DFT (PBEsol) predicts that ordered Mg0.5Cd0.25Zn0.25O (space group Pmm2) has a lattice constant a of 3.071 Å, a lattice constant b of 4.377 Å, a lattice constant c of 6.215 Å, a density of 5.772 g/cm³ and a mean distance to the nearest neighbour of 2.127 Å. DFT (r2SCAN) gives HfZrN2 (space group P-3m1) a density of states within about 0.2 eV of the Fermi level of 0.262 states/eV per atom.